DFT results

r2SCAN+rVV10 run on Ge3Bi2Te6 (Cm, No. 8), point defect Sb_{Te} (site 4 of 6), substitution level 1/18 finished: substitutional energy = 0.4 eV
HSE06 hybrid DFT run on orthorhombic PtSi, point defect Al_{Pt}, substitution level 1/16 (remark: doubtful) finished: substitutional energy = 2.4 eV